Calculated properties

A vacancy–Si defect pair (Va_C–Si_C) in 4H-SiC (P6₃mc) (polytype: 4H, charge: +1, electron spin: 1/2, sites: quasi-cubic C + quasi-cubic C, symmetry: ~C1) was studied in HSE06, where its total spin population on the C atoms equals 0.34 electrons and its total spin population on the Si atoms equals 0.66 electrons.